DFT results

r2SCAN+rVV10 gives the removal of one surface atom as SiCl(g) on Si(100)-p(2×2) + 1.7 HCl/nm², adsorbed on the bare buckled-dimer surface (1.18 nm² supercell) (remark: not checked against measurements; an upper bound) a ΔE_rem (minimum over sites found, any ligands supplied by the surface) of 6.01 eV.

ωB97M-V//ωB97X-D3(BJ) predicts that gaseous 1,3-C4F6 (name: hexafluoro-1,3-butadiene) has a C 2p contribution to the orbital occupied by the extra electron at the optimized anion geometry of 71 %, a F 2p contribution to the orbital occupied by the extra electron at the optimized anion geometry of 16 %, a C 2s contribution to the orbital occupied by the extra electron at the optimized anion geometry of 8 % and a r_rms (added-electron orbital, anion at its optimized geometry) of 2.2 Å.

RPBE//rev-vdW-DF2 gives adsorbed RuCl₄ on the Ru/Si-terminated (110) surface of CsCl-type RuSi (remark: the same calculation in rev-vdW-DF2 missed its lab check) a binding energy to the surface (negative if bound) of -2.34 eV and an E_f [reference phases: Ru(s), HCl(g), H₂(g)] of -0.61 eV.

r2SCAN+rVV10 gives a freestanding (110)-oriented tetragonal Hf₀.₅Zr₀.₅O₂ (P42/nmc) thin film with a thickness of 6 cation layers (indexing cell: 3.6 × 3.6 × 5.2 Å, cation order: alternating Hf/Zr planes, biaxial strain: -3%, adsorbates: none) (remark: not checked against measurements; it may have no barrier to the lower form; only metastable; the k-mesh can miss a band edge) an average bulk-based EA of the two surfaces of 3.75 eV.

HSE06-D3(BJ)//r2SCAN+rVV10 with a ωB97M-V cluster correction gives the etch step (*O)3Si(OH) + HF(g) + HF(g) → (*O)2SiF(OH) + *OH + HF(g) (HF breaking the Si-O back bond, with a second HF as the proton's relay) on a-SiO₂ (1.4 free OH nm⁻²) (at the silicon atom originally bound to oxygen at 1.62, 1.63, 1.65 and 1.66 Å, with the 1.66 Å bond being cleaved, 1.45 nm² slab model) (remark: r2SCAN+rVV10 missed its lab check on barriers; a higher saddle may lie on the way; one patch of a glass that a learned potential made; one site of one small amorphous model; the surface is metastable, as it has a lower form) a ΔE_TS vs. isolated reactants of -0.18 eV and a reverse barrier from the adsorbed products of 2.28 eV.

r2SCAN gives the Mo adatom on Mo/Si-terminated A15 Mo3Si(100) (unreconstructed surface, lowest-energy termination) (remark: this method missed its lab check on pure metals' adatoms) an activation energy for migration along the faster of two orthogonal surface axes of 1.71 eV, an activation energy of diffusion, formation plus migration (along the faster of two perpendicular surface axes, stoichiometric crystal at 300 °C) of 3.06 eV, a migration energy along the slower of two perpendicular surface directions of 1.81 eV and an activation energy of diffusion, formation plus migration (along the slower of two perpendicular surface axes, stoichiometric crystal at 300 °C) of 3.17 eV.

LAK + Landauer transport predicts that the Ti-on-Al substitutional defect at a CsCl-type NiAl Σ5 (310)[001] symmetric tilt CSL boundary (GB solute coverage = 3.86 atoms nm⁻²) (remark: the same calculation in r2SCAN missed its lab check on pure metals' clean boundaries; the solute changed the boundary's structure; may not be converged) has a Δγ_GB (specific resistance change from the clean GB) of 0.336 fΩ m², a RA product of 0.931 fΩ m², a R̄ of 48.2 % and an area-normalised Landauer conductance, G/A of 0.5174 ×10¹⁵ S/m².

ωB97M-V//ωB97X-D3(BJ) predicts that loss of Cl⁺ from gas-phase Si(SiH₃)Cl⁺ leaving neutral Si(SiH₃) (remark: not checked against measurements) has a fragmentation energy at 0 K of 9.26 eV.